First-principles data

HISS predicts that the (100) surface of Zn2GaNO2 (space group Cmc21) (4.8 Å film) (remark: doubtful: it includes the strain energy of another functional's geometry) has a specific surface energy of 1.0 J/m².

r²SCAN+SOC gives an ordered ScIn0.8Ga0.2(101) slab (space group P4/mmm) (9.4 Å film) (remark: doubtful: it includes the strain energy of another functional's geometry) a specific surface energy of 1.4 J/m².

HSE06 gives the (010) surface of Nb3W3Mo2 (space group Immm) (9.0 Å film) (remark: doubtful: it includes the strain energy of another functional's geometry) a specific surface energy of 3.1 J/m².

MACE-MPA-0 (machine-learned potential) gives a Rb2CuVS4(010) slab (space group Fddd) (13.2 Å film) a specific surface energy of 0.2 J/m².

r²SCAN+SOC predicts that the (100) surface of Pd8CuIn2 (space group C2/m) (20.0 Å film) (remark: doubtful: it includes the strain energy of another functional's geometry) has a specific surface energy of 1.4 J/m².

MEAM (force field) predicts that the (110) surface of Co2Ni (space group I4/mmm) (5.2 Å film) has a specific surface energy of 2.0 J/m².

rMS-RPBEl gives a KLi2LuSb2(11-20) slab (space group P-3m1) (9.2 Å film) (remark: doubtful: it includes the strain energy of another functional's geometry) a specific surface energy of 0.4 J/m².

optPBE-vdW predicts that an Y6RhZn5(010) slab (space group Cmmm) (7.4 Å film) (remark: doubtful: it includes the strain energy of another functional's geometry) has a specific surface energy of 1.2 J/m².

PET-OMat-S (machine-learned potential) predicts that the (100) surface of SrIr2Si2 (space group I4/mmm) (12.3 Å film) has a specific surface energy of 1.5 J/m².

PBEsol gives a Nb5Co(010) slab (space group Cmmm) (13.3 Å film) a specific surface energy of 2.6 J/m².

HSE06 gives a TiTaW(11-20) slab (space group P3m1) (11.3 Å film) (remark: doubtful: it includes the strain energy of another functional's geometry) a specific surface energy of 2.7 J/m².

PBEsol predicts that a RhPd8(110) slab (space group I4/mmm) (5.8 Å film) has a specific surface energy of 1.9 J/m².